formula & system & theory & remark & shortest bond from adsorbate Cl to surface W [Å] & longest Cl-Si bond length within the adsorbate [Å] \\
\hline
SiCl$_{4}$ on Si-terminated tetragonal WSi$_{2}$(112) in the presence of preadsorbed tungsten (18.5 × 10¹⁴ atoms/cm²) & 1.24 nm² cell & rev-vdW-DF2 & an adsorbed state may be short-lived; it may split as it lands; the layer is metastable & 2.46 & 2.17 \\